Simulation summary

* Ca3TlN (Pm-3m), v_Ca⁰ defect, 40-atom cell: LDA DOS within ~0.4 eV of EF 0.690 states/eV per atom
* Ta8Pt (Fmmm): HSE03 calculated E_gap 0.0 eV
* Zn4Se2STe (I-42m): r2SCAN elastic Debye temperature θD 283.6 K
* Mg4ZnSe5 (I-4m2), (100) facet, 4.1 Å film: PBEsol ionisation energy 6.2 eV
* HfZr4N5 (I4/mmm): LDA (VWN) DOS within ~0.4 eV of EF 0.323 states/eV per atom
* Ti4RuAlN2 (P-6m2): r2SCAN a 2.954 Å, lattice parameter c 13.34 Å, calculated density 5.724 g/cm3, average nearest-neighbor distance ⟨dNN⟩ 2.243 Å, minimum nearest-neighbour distance 2.071 Å
* LuHCl, C_H defect in a sheet, 1 in 8: r²SCAN+rVV10 (remark: doubtful) E_vac − EF 3.9 eV
* Cu7GaAl4 (P-1), neutral Al vacancy (next to 3 Al, 8 Cu and 1 Ga), 24-atom cell, from the pure elements: r2SCAN (remark: doubtful) formation energy 1.1 eV
* HgGaTeI, sheet: PBEsol (remark: doubtful) conduction band minimum below the vacuum level 3.9 eV
* CoNi2, (001) film, about 12 Å thick ({111} on the underlying cubic axes), with Cu for the outermost Ni: PBEsol magnetic moment 0.8 μB per atom
* SrAu2SiSe4 (I222), (010) facet, 15.4 Å film: HSE06 specific surface energy 0.3 J/m²
* Sc6Se2S3 (C2/m): PET-MAD-S 1.6 (machine-learned potential) formation energy from the elements -1.8 eV/atom
* Sr2MgZn (R3m), Cu substituting for Mg, 1 in 7: HSE06 ΔE_sub -0.2 eV
* Ta2PtAl3 (R-3m), Pt_Ta⁰ defect, 24-atom cell: AM05 DOS within ~0.4 eV of EF 0.450 states/eV per atom
* MoSn5 (I4/mcm), Sn_Mo⁰ defect, 24-atom cell, Mo-rich: SevenNet-l3i5 (machine-learned potential) formation energy 1.4 eV
* Ag2PdF4 (P21/c): r2SCAN (remark: doubtful) orientationally averaged effective hole mass (harmonic average) 1.856 m_0
* In7As3Sb4 (Cm), v_In⁰ defect (site 4 of 7), 42-atom cell: r²SCAN+D4 (remark: doubtful: the moment doesn't fit the electron count, so bands are partly filled on this k-mesh) net magnetic moment of the simulation cell (spin only) 0.753 μB, largest on-site spin moment 0.105 μB
* Hg4SrZn3O8 (R-3m): LDA (remark: doubtful: it includes the strain energy of another functional's geometry) formation energy from the elements -1.3 eV/atom
* Sc2TeSe (P6_3/mmc), I_Te defect, 1 in 8: PBEsol ΔE_sub 0.8 eV
* ZrSSe (P2/m), sheet, 1 layer: HISS calculated lowest direct bandgap 1.760 eV, orientationally averaged effective hole mass (harmonic average) 0.224 m_0
* CsRbNa4As2 (Pmm2): PBEsol volume per atom 32 Å^3/atom
* Hf2N2Se (Immm), Bi_Se defect, 1 in 5: HSE06 calculated largest spacing between adjacent energy levels near the Fermi level 0.975 eV, calculated electronic gap between occupied and empty levels 0.975 eV, net magnetic moment of the simulation cell (spin only) 1 μB, largest on-site spin moment 0.360 μB
* Ta3Mo (C2/m), (100) facet, 13.8 Å film: r2SCAN specific surface energy 2.8 J/m²
* Rh3InGaS2 (R-3m): PET-OMat-S (machine-learned potential) (remark: doubtful: the cell and its end members may not have kept one structure) mixing enthalpy with respect to R-3m Rh3In2S2 and R-3m Rh3Ga2S2 2.479 meV atom⁻¹